Computed values

Crystal	Space group	Case	Method	Remark	Result
acid dissociation [Sr(NH2OH)(H2O)7]²⁺ ⇌ [Sr(NH2OH)(OH)(H2O)6]⁺ + H⁺ in water	-	ligand, in any protonation state: hydroxylamine	ωB97M-V/SMD//B3LYP-D4 with no outer waters and a literature proton hydration energy	this method missed its lab check; the method's mean absolute error on like measurements is 4.1 log units	pKa value at 25 °C 11.8; standard Gibbs energy of reaction (ΔrG°) at 25 °C 67.2 kJ mol⁻¹
Mo3Al	Pm-3n	interstitial C atom, under 1 bar each of CH4 and H2, if no compound forms	DFT-r2SCAN	not checked against measurements	log10 of the equilibrium concentration of dissolved C in atoms per host atom at 100 °C -41.6; log10 of the equilibrium concentration of dissolved C in atoms per host atom at 400 °C -20.4; log10 of the equilibrium concentration of dissolved C in atoms per host atom at 800 °C -10.3
epitaxial Re film lattice-matched in plane to bare cubic TaN(100)	-	-	r²SCAN+rVV10	this method missed its lab check on wetting; includes a change of the substrate itself; a soft, vacancy-free slab, unlike the real crystal	energy per atom to add ML 3, referenced to strain-free bulk metal 0.15 eV
amorphous In-Ga-Zn-O (In:Ga:Zn = 1:3:6)	-	O atom (bonded to 4 Zn; 2.61 Å from the defect) at an O vacancy holding two H (charge 0; as two H on metals; the missing O was bonded to 4 Zn; nearest metals Zn at 1.8 Å, Zn at 2.1 Å, Zn at 2.4 Å, Zn at 2.8 Å and Ga at 3.4 Å)	HSE06 on r²SCAN geometries	such values missed their lab check; a learned potential made the glass	¹⁷O QCC (C_Q) 1.90 MHz
ZrSiO4	I41/amd	complex formed by Y substituting for Zr and an O monovacancy, charge 0, spin 1/2, about Cs symmetry, nucleus: Y with 7 O at 2.17 to 2.37 Å, part of the defect, 3.7 Å from the atom with the most spin	DD-PBE0 on HSE06 geometries	this charge is never the stable one	local spin population from Voronoi analysis 0.062 electrons
rutile GeO2	P42/mnm	complex formed by F substituting for O and N substituting for O, charge 0, C2v symmetry, atom: the defect's F, with 3 Ge as neighbours	DFT-r2SCAN	-	largest wavenumber from the one-atom partial Hessian (rest of the lattice frozen) 455 cm^-1; Einstein wavenumber along the intermediate principal axis (all other atoms fixed) 318 cm^-1; ν̃_E (softest axis, all other atoms fixed) 259 cm^-1
β-Si3N4(0001) with 6.0 NH2 and 6.0 NH per nm²	-	etch step (*N)SnF3 + HF(g) + H2O(g) → *NH + H2O(g) + SnF4(g) (HF breaking the last Sn-N back bond, with H2O as the proton's relay; once the site has reacted with 2 HF; Sn in place of the reacting Si atom; the site also has a dative bond to *NH; the site also has a dative bond to *NH2), 1.50 nm² cell	HSE06-D3(BJ)//r²SCAN+rVV10 with a ωB97M-V cluster correction	r2SCAN+rVV10 missed its lab check on barriers; a higher saddle may lie on the way; a proton is already shared or passed in the adsorbed state; the saddle covers only part of the step	activation energy from the adsorbed state 1.45 eV
Be-doped Si (Fd-3m, 3.12 at.% substitutional Be, 1.5×10²¹ cm⁻³)	-	periodic array of neutral dopants, at the undoped r2SCAN lattice, no spin-orbit coupling	HSE06 on r²SCAN geometries	not checked against measurements	depth of the Fermi level below the VBM (pristine host, same hole density, compensating jellium) 0.614 eV
amorphous In-Ga oxide (In:Ga = 2:1)	-	In atom (bonded to 6 O; 3.82 Å from the defect) at an O vacancy holding one H (charge +1; as H on metal; the missing O was bonded to 3 In and 1 Ga; nearest metals In at 2.2 Å, In at 2.2 Å, In at 2.2 Å, Ga at 2.3 Å and Ga at 4.0 Å)	DFT-r2SCAN	such values missed their lab check, which had only other elements; a learned potential made the glass	¹¹⁵In nuclear quadrupole coupling constant (C_Q) 172 MHz; quadrupolar asymmetry parameter ηQ 0.89
amorphous In-Ga-Zn oxide (In:Ga:Zn = 2:1:3)	-	Zn atom (bonded to 4 O; 3.82 Å from the defect) at an O vacancy (charge +2; the missing O was bonded to 2 In and 1 Zn; nearest metals Zn at 2.1 Å, In at 2.4 Å, In at 2.8 Å, Zn at 3.1 Å and Zn at 3.1 Å)	DFT-r2SCAN	not checked against measurements; a learned potential made the glass; includes a lasting rearrangement of the glass; without the cell's charged background, about 0.2 eV higher per unit of positive charge; with the core hole its sign may differ	Zn 1s XPS binding energy shift (initial-state approximation) referenced to the mean of all Zn sites in the defect-free film -0.11 eV; initial-state contribution to the Zn 1s binding energy shift, referenced to the same atom with no defect present -0.16 eV
amorphous In-Ga-Zn oxide (In:Ga:Zn = 3:2:1)	-	Ga atom (neighbours O at 1.82, 1.83 and 1.90 Å; H at 1.57 Å; nearest metal In at 3.19 Å; 1.57 Å from the defect) at an O vacancy holding one H (charge -1; as H on metal; the missing O was bonded to 1 In and 2 Ga; nearest metals Ga at 1.8 Å, In at 2.4 Å, Ga at 2.8 Å, In at 3.4 Å and Ga at 3.5 Å)	HSE06 ΔSCF on r²SCAN geometries	not checked against measurements; a learned potential made the glass; it may ionize in a larger cell; metals trap two of the electrons, and in HSE06 such forms are almost never as stable as charge +1; without the cell's charged background, about 0.2 eV higher per unit of positive charge	EB(Ga 2p) − ⟨EB(Ga 2p, defect-free film)⟩ -0.35 eV
V_O–2H complex near the Si4O5N2/Si(001) interface	-	4.7 Å into the amorphous Si4O5N2 from interface 1	DFT-HSE06	one site in one model; the defect moves or rebonds away from this site; its rebonding leaves an atom further out short of a bond; its depth differs with its charge; not checked against measurements	binding energy vs. 2 free H atoms (bound if > 0), Fermi energy at the valence-band maximum of Si 6.78 eV
gas-phase reaction Ir(hfac)(CO)2 + CH4 → IrH(hfac)(CH3)(CO)2	-	hfac: hexafluoroacetylacetonate	PBE0-D3(BJ)//ωB97X-D3(BJ)	the same calculation in ωB97M-V missed its lab check on activation energies	ΔH‡(298 K) relative to separated reactants on the singlet surface 145.6 kJ mol⁻¹
elementary step W(CO)3* + * → W(CO)2* + CO* on W(110)	-	-	rev-vdW-DF2	this method puts whole depositions too far uphill	energy of reaction with all species adsorbed separately -0.06 eV
SiH3N(CH3)2 adsorbate on the Co/Si-terminated CoSi(100) surface carrying 1.9 C2H5C5H4 per nm²	-	1.56 nm² cell	rev-vdW-DF2	an adsorbed state may be short-lived; it may split as it lands	minimum bond length from adsorbed-species nitrogen to surface silicon 1.99 angstrom; minimum bond length from adsorbed-species silicon to surface cobalt 2.23 angstrom; shortest Si-Si bond length at the adsorbate/surface interface 2.74 angstrom; minimum bond length from adsorbed-species hydrogen to surface cobalt 1.51 angstrom; maximum C-N bond length within the adsorbate 1.48 angstrom; N–Si bond length in the adsorbate 1.87 angstrom
monoclinic HfO2	P21/c	Si on Hf's site next to W on Hf's site, charge 0, spin 1, about C1 symmetry, nucleus: Hf with 7 O at 2.03 to 2.30 Å, 3.32 Å from the atom with the most spin	PBEsol on HSE06 geometries	hardly checked against measurements for such a metal; the isotropic part lacks core polarization	isotropic hyperfine coupling constant of ¹⁷⁷Hf 12.1 MHz; axial part (A∥ − A_iso)/2 of the ¹⁷⁷Hf hyperfine tensor 0.35 MHz
HfZrO4	Pc	Rh substituting for Hf, net spin 1 μB at charge -4 and 0 μB at charge -5, in a metastable form at charge -4	DFT-r2SCAN	it has rearranged away from the named sites; one charge is never the lowest (negative U)	ΔQ in the one-dimensional configuration coordinate diagram (-4/-5) 3.34 amu^½ Å; max. atomic displacement, -4/-5 0.27 angstrom
Sb-doped anatase TiO2 (I41/amd) with 1.56% of the Ti sites substituted (4.6×10²⁰ cm⁻³)	-	periodic array of neutral dopants, at the undoped r2SCAN lattice, no spin-orbit coupling	DFT-r2SCAN	not checked against measurements	M_rms·V_cell for dopant scattering of electrons (q = 0.66 Å⁻¹, states 0.12 eV from Ec) 38 eV Å³
bilayer with ZrS2 below and PtSSe above, AbC CaB stacking, PtSSe layered Se-Pt-S from the bottom	-	sites lettered from the bottom, anions in capitals, strained to a common lattice	optB86b-vdW	not checked against measurements	potential step (top vacuum minus bottom vacuum) -532.3 mV
H3O⁺-mediated acidic hydrolysis of the Si-H bond of SiH2(SiH3)-H in water (model of silicon)	-	3 further explicit waters, etchant at 1 mol/L, direct path with no adduct	LC-ωPBE-D3(BJ)/SMD//B3LYP-D4	this method missed its lab check; a structure keeps a stray imaginary mode; probably too high, as the hydronium must stay beside the bond	product-complex free energy at 25 °C, referenced to the free reactants 3.3 kJ mol⁻¹
Ni3Si	Pm-3m	vacancy-mediated Y diffusion, on Ni's site, paired with a vacancy of Ni	DFT-r2SCAN	-	QTAIM (Bader) net atomic charge of Y at the saddle point 1.42 e; local magnetic moment on Y in the transition state 0 Bohr magnetons; relaxation volume ΔV_rel at the transition state 15.7 Å³; shortest Y–Ni separation in the transition-state geometry 2.52 angstrom; shortest Y–Si separation in the transition-state geometry 2.73 angstrom
oxygen vacancy (V_O) close to the interface of ZnO(11-20) with amorphous Al2O3	-	4.2 Å into the amorphous Al2O3 from interface 2, at a site bonded to 3 Al	DFT-r2SCAN	one site in one model; one charge is only metastable; not converged with the cell's size; a lower structure may be missing; the same calculation in HSE06 missed its lab check	Et − Ev (+2/+1), ZnO 4.16 eV; Et − Ev (+2/0), ZnO 2.97 eV
bare hexagonal La2O3(0001)	-	O atom (bonded to H and C, and to La of the surface; donating an H bond to O) of intact adsorbed MeOH, coverage 0.83 per nm²	PBEsol ΔSCF on r²SCAN+rVV10 geometries	not checked against measurements; at best metastable, as a reacted form is lower; a little less sure, as it converged slowly	O 1s core-level shift (CLS) with respect to O bonded to H and C in gas-phase MeOH -2.08 eV
InAl3P4	P-43m	Hf substituting for In, an ordered alloy	r²SCAN with HSE06 band edges	a further charge may be stable; this method missed its lab check	highest stable charge state 1 e; lowest stable charge state 0.00 e